Simulation summary

C1 W2 (P$\bar{3}$1m, No. 162), Pt in solid solution, rich limits set by the pure elements or spontaneous vacancies, ignoring other compounds | optB86b-vdW on r2SCAN geometries (remark: the same calculation in r2SCAN missed its lab check) | equilibrium activation energy of diffusion by W vacancies, from its most stable site (W-rich): 4.24 eV | equilibrium activation energy of diffusion by W vacancies, from its most stable site (C-rich): 4.16 eV